SOGGA gives monoclinic Hg3NBr3 (space group #6) (remark: without LO-TO splitting) an ω_max(Γ) of 535 cm⁻¹.